Computed values

r2SCAN gives G-phase Ta$_6$Fe$_{16}$Si$_7$ [Fm-3m] a shear modulus of 97.4 GPa, a Young's modulus of 250 GPa, a Poisson ratio of 0.28, a density of 9.94 g/cm³, a hydrostatic bulk modulus of 193 GPa and a universal anisotropy index of 0.01.